DFT results

According to PBE0-D3(BJ)/SMD//B3LYP-D4 with no outer waters, the aqueous binding of C$_6$H$_4$O$_2$²⁻ to [VO(H$_2$O)$_5$]²⁺ yielding [VO(C$_6$H$_4$O$_2$)(H$_2$O)$_3$] + 2 H$_2$O (ligand, in any protonation state: catecholate) (remark: the same calculation in ωB97M-V/SMD missed its lab check; the method's mean absolute error on like measurements is 10.0 log units) has a log10 of the binding constant at 25 °C of 40.8.